DFT results

Calculations on a Rh-on-Si substitution in beta-silicon nitride (P6_3/m) (charge -1, spin 1, about C1 symmetry) with DD-PBE0 on HSE06 geometries yield a total spin population on the N atoms of 0.63 electrons, a total spin population on the Rh atoms of 1.27 electrons and a total spin population on the Si atoms of 0.10 electrons.